We ran r²SCAN on BiRuO3 (space group R3c) (remark: doubtful: it includes the strain energy of another functional's geometry) and found that its E_form is -1.09 eV per atom.
When ZrTiSi2N4O2 (space group P1) (1 + 1 superlattice) is calculated with r²SCAN, the CBM effective mass is 2.62 m0.
When LiSc (space group P4/mmm, tetragonal) (3 + 3 superlattice) is calculated with LAK, the D(E) averaged from about 0.4 eV below to about 0.4 eV above E_F is 1.063 states/eV per atom.
We ran DFT-LDA on CuNbO3 (space group R-3c) and found that its E_form is -2.26 eV per atom.